{"compound": "Sn3AlZr5", "space_group": "P63/mcm", "method": "r²SCAN", "elastic constant C11 [GPa]": 219, "elastic constant C12 [GPa]": 72.5, "elastic constant C13 [GPa]": 54.3, "elastic constant C33 [GPa]": 215, "elastic constant C44 [GPa]": 68.4}
{"compound": "YTbNa2Se4", "space_group": "P2/m", "method": "r2SCAN+rVV10", "average electron effective mass [m0]": 0.51}
{"compound": "Mg2KCs3Cl8", "space_group": "P-3m1", "method": "r2SCAN+rVV10 shifted to the HSE06 gap", "optical absorption edge at 1 μm⁻¹ (direct transitions only) [eV]": 6.50, "computed absorption onset relative to the band gap [eV]": 0.07, "optical absorption edge at 10 μm⁻¹ (direct transitions only) [eV]": 7.54, "direct contribution to the absorption coefficient at 589 nm [per μm]": 0.00, "photovoltaic efficiency limit of a 0.5 μm film from direct optical transitions [%]": 0.0}
{"compound": "NdMnSi", "space_group": "P4/nmm", "method": "r²SCAN", "shear elastic modulus [GPa]": 53.2, "Young's modulus [GPa]": 129, "negative ratio of transverse to axial strain": 0.21, "crystallographic density D_x [g/cm^3]": 6.00, "bulk modulus B [GPa]": 74.9, "A_U": 0.26}